DFT (PBEsol) run on tetragonal ordered Hf0.5Zr1.5Pd (P4mm) finished: atomic volume = 19.3 Å³/atom
hybrid DFT (HSE06) run on monoclinic BaGaP2O8 (C2/m), Si_P center, 1 out of 6 finished: density of states within about 0.4 eV of the Fermi energy = 0.439 states/eV per atom